When NbO-type tungsten mononitride is calculated with SCAN, the density of electronic states g(E) within roughly 0.2 eV on either side of the Fermi level is 0.248 states/eV per atom.